First-principles data

At the r2SCAN level, the interface between largely disordered RuSc and Al2O3, interfacial oxygen 4.5 nm⁻² (remark: a learned potential made the glass) shows a separated-electrode WF of 3.208 eV.
According to r2SCAN, the interface between largely disordered Y3Rh and ZrO2, interfacial oxygen 7 nm⁻² (remark: a learned potential made the glass) has a separated-electrode WF of 3.120 eV.
At the r2SCAN level, the interface between largely disordered AlY and Al2O3, interfacial oxygen 7 nm⁻² (remark: a learned potential made the glass) shows a separated-electrode WF of 3.123 eV.
According to r2SCAN, the interface between largely disordered CdLu and ZrO2, interfacial oxygen 2 nm⁻² (remark: a learned potential made the glass) has a separated-electrode WF of 3.250 eV and an unrelaxed W_sep of 4.804 J/m2.
At the r2SCAN level, the interface between crystalline Ti3Mo and ZrO2, interfacial oxygen 7 nm⁻² (remark: a learned potential made the glass) shows a separated-electrode WF of 4.271 eV and an unrelaxed W_sep of 3.032 J/m2.
According to r2SCAN, the interface between largely disordered Pt3Tl and Al2O3, interfacial oxygen 2 nm⁻² (remark: a learned potential made the glass) has a separated-electrode WF of 5.164 eV and an unrelaxed W_sep of 1.699 J/m2.
According to r2SCAN, FeSi3 on amorphous ZrO2 (remark: a learned potential made the glass) has a separated-electrode WF of 4.756 eV and an unrelaxed W_sep of 1.486 J/m2.
At the r2SCAN level, the interface between largely disordered CdTi and ZrO2, interfacial oxygen 7 nm⁻² (remark: a learned potential made the glass) shows a separated-electrode WF of 4.709 eV.
At the r2SCAN level, the interface between largely disordered HfV and HfO2, interfacial oxygen 4.5 nm⁻² (remark: a learned potential made the glass) shows a separated-electrode WF of 3.798 eV.
At the r2SCAN level, the interface between Be3Ta and HfO2 (remark: a learned potential made the glass) shows a separated-electrode WF of 4.086 eV and an unrelaxed W_sep of 3.327 J/m2.
At the r2SCAN level, crystalline AlTi on amorphous HfO2 (remark: a learned potential made the glass) shows a separated-electrode WF of 3.927 eV and an unrelaxed W_sep of 3.223 J/m2.
According to r2SCAN, crystalline HfTaC2 on amorphous HfO2 with 2 O/nm² between them (remark: a learned potential made the glass) has a separated-electrode WF of 5.520 eV and an unrelaxed W_sep of 3.979 J/m2.
According to r2SCAN, the interface between crystalline Al3V and Al2O3, interfacial oxygen 7 nm⁻² (remark: a learned potential made the glass) has a separated-electrode WF of 4.338 eV and an unrelaxed W_sep of 2.117 J/m2.
At the r2SCAN level, the interface between crystalline TaAlC2 and Al2O3 (remark: a learned potential made the glass) shows a separated-electrode WF of 4.288 eV and an unrelaxed W_sep of 1.897 J/m2.
According to r2SCAN, Ir3Si on amorphous ZrO2 (remark: a learned potential made the glass) has a separated-electrode WF of 4.968 eV and an unrelaxed W_sep of 1.953 J/m2.
At the r2SCAN level, the interface between crystalline Ti3AlN4 and Al2O3 (remark: a learned potential made the glass) shows a separated-electrode WF of 2.613 eV and an unrelaxed W_sep of 1.729 J/m2.